{"compound": "TiN(111)/orthorhombic Hf0.5Zr0.5O2/TiN(111) stack with 5.6 additional O atoms per nm²", "system": "N atom (bonded to 6 Ti at 2.15 to 2.17 Å; 3.0 Å from the defect's centre; 3.5 Å into the electrode from the electrode's outer plane that the polarization points away from) at O on N's site (3.5 Å into the electrode from the electrode's outer plane that the polarization points towards) in a stack", "method": "PBEsol ΔSCF on r2SCAN geometries", "remark": "atoms' shifts narrowly missed their lab check; one small model of the interface; the oxide has a head-to-head domain wall", "N 1s XPS peak position in binding energy (E_F = 0, calibrated to one measured peak) [eV]": 397.25, "N 1s BE shift vs. the mean BE inside the defect-free electrode [eV]": 0.01, "initial-state part of ΔE_B(N 1s) w.r.t. the mean E_B of interior electrode sites with the defect absent [eV]": 0.01, "final-state contribution to the N 1s core-level shift relative to the mean line inside the electrode without the defect [eV]": 0.00}
{"compound": "α-cristobalite SiO2(101) surface with 4.9 NH2 groups per nm²", "system": "N atom (in C6H18N3Zr; bonded to 2 C and Zr; one of 3 alike) of the adsorbed product of the step N-H* + Zr(NMe2)4 → N-Zr(NMe2)3* + HNMe2, 0.61 nm⁻² coverage", "method": "PBEsol ΔSCF on r2SCAN+rVV10 geometries", "remark": "its lab check passed, but had no case like this; one of several forms of this termination; the surface is metastable, as it has a lower form; the product may have lower forms", "N 1s core ionization energy (relative to the vacuum level of the surface with no adsorbate, calibrated using one experimental peak) [eV]": 402.04}
{"compound": "bare (0001) β-Si3N4", "system": "surface N atom (bonded to 2 Si, and to Si of the adsorbate; 0.2 Å below the adsorbate-free surface's top heavy atom) beside intact adsorbed Si(OEt)4, 0.67 nm⁻² coverage", "method": "HSE06 ΔSCF on r2SCAN+rVV10 geometries", "remark": "its lab check passed, but had no case like this; the surface is metastable, as it has a lower form; partly dissociated, with a bond stretched by over 18%", "N 1s core ionization energy (relative to the vacuum level of the surface with no adsorbate, calibrated using one experimental peak) [eV]": 403.22, "XPS chemical shift of N 1s from the substrate component [eV]": 0.56}
{"compound": "Si0.5Ge0.5(100) with OH and H coadsorbed at the Si and Ge sites, respectively, of every dimer, on alternate sides of the row", "system": "N atom (in C8H26N4Sn; bonded to 2 C and Sn) of reacted Sn(NMe2)4 (turned into C8H26N4Sn (with H2 from the slab, on Ge)), 0.82 nm⁻² coverage", "method": "HSE06 ΔSCF on r2SCAN+rVV10 geometries", "remark": "its lab check passed, but had no case like this; one random arrangement of the alloy; other products may be lower", "N 1s core ionization energy (relative to the vacuum level of the surface with no adsorbate, calibrated using one experimental peak) [eV]": 402.48}
{"compound": "HfO2/SiO2/Si0.75Ge0.25(001) (channel strained to Si)", "system": "added N atom (bonded to 2 H at 1.00 to 1.01 Å and 1 Si at 1.70 Å; 0.3 Å into the amorphous SiO2 from the Si0.75Ge0.25/SiO2 interface at the channel's upper face) at a Si dangling bond (backed by one Ge, one O and one Si) with added NH2 (charge 0; 0.3 Å into the amorphous SiO2 from the Si0.75Ge0.25/SiO2 interface at the channel's upper face) in a stack", "method": "HSE06 ΔSCF", "remark": "atoms' shifts narrowly missed their lab check; one small model of the interface; the alloy is an ordered stand-in", "N 1s line position on the binding-energy scale (Si0.75Ge0.25 VBM at zero, calibrated to one measured line) [eV]": 397.70}
{"compound": "bare Si(100) in the p(2×2) buckled-dimer reconstruction", "system": "N atom (bonded to C and Ta) of intact adsorbed Ta(NtBu)(NEt2)3, 0.42 nm⁻² coverage", "method": "r2SCAN ΔSCF on r2SCAN+rVV10 geometries", "remark": "its lab check passed, but had no case like this; at best metastable, as a reacted form is lower", "N 1s core ionization energy (relative to the vacuum level of the surface with no adsorbate, calibrated using one experimental peak) [eV]": 402.32}
{"compound": "bare GaAs(110) surface", "system": "N atom (bonded to 2 C and Zr, and to Ga of the surface) of intact adsorbed ZrCp(NMe2)3, 0.74 nm⁻² coverage", "method": "PBEsol ΔSCF on r2SCAN+rVV10 geometries", "remark": "its lab check passed, but had no case like this", "N 1s core ionization energy (relative to the vacuum level of the surface with no adsorbate, calibrated using one experimental peak) [eV]": 403.39}
{"compound": "bare TiN(100) surface", "system": "N atom (in C6H18N3Sn; bonded to 2 C and Sn, and to Ti of the surface; one of 3 alike) of the adsorbed product of the step Sn(NMe2)4 → Sn(NMe2)3* + NMe2*, 0.86 nm⁻² coverage", "method": "RPBE ΔSCF on r2SCAN+rVV10 geometries", "remark": "its lab check passed, but had no case like this; the product may have lower forms; the hole is probably overscreened in this small cell", "BE(N 1s) relative to the Fermi edge with single-line experimental calibration [eV]": 399.10, "XPS chemical shift of N 1s from the substrate component [eV]": 1.88}